Q: What does rev-vdW-DF2//r2SCAN+rVV10 give for the reaction Ru(C5H5)Et(CO)* + H2 → RuH(C5H5)(CO)* + C2H6 on AlN(0001), with NH2 on three in four of the top Al atoms and NH3 on the rest, carrying the product of RuCpEt(CO)2 → Ru(C5H5)Et(CO)* + CO (1.00 nm² cell) (remark: not checked against measurements; other bonds change too; the gaseous product is hardly bound there; the polar slab has an unscreened field; the precursor's own reaction is doubtful)?
A: The reaction energy before product desorption, relative to the separated reactants is -0.52 eV.